First-principles data

Q: What does r2SCAN give for a Zn atom (bonded to 5 O; 2.73 Å from the defect) at an O vacancy holding one H (charge +1; as H on metal; the missing O was bonded to 1 In and 2 Ga; nearest metals Ga at 1.9 Å, Ga at 2.1 Å, In at 2.3 Å, Zn at 2.8 Å and Zn at 3.1 Å) in amorphous InGaZnO4 (remark: not checked against measurements; a learned potential made the glass; includes a lasting rearrangement of the glass; without the cell's charged background, about 0.2 eV higher per unit of positive charge; with the core hole its sign may differ)?
A: The initial-state Zn 1s binding-energy shift (relative to its element's mean in the defect-free film) is -0.24 eV and the initial-state Zn 1s binding-energy shift (relative to the same atom without the defect) is -0.09 eV.